DFT results

Q: What does r2SCAN+rVV10 give for NaSnS2 in #227?
A: The volume is 21.5 Å^3/atom.

Q: What does AMSET without the carriers' screening of phonons (r2SCAN's bands fitted to HSE06's, with spin-orbit coupling) give for RbNbSe3 in #19 (temperature: 600, bands: hse06, carriers: electrons, doping: 19)?
A: The AMSET-calculated electron mobility μe at 600 K is 3 cm²/(V s), the AMSET electron mobility along the second-best axis at 600 K is 1 cm²/(V s), the polar optical phonon (POP) fraction of intrinsic electron scattering at 600 K is 95 %, the Fröhlich scattering rate for electrons in the pristine material at 600 K is 426.0 per ps, the μn from AMSET at 600 K and 10¹⁹ electrons/cm³ is 3 cm²/(V s) and the σ (AMSET, ne = 10¹⁹ cm⁻³, T = 600 K) is 5 S/cm.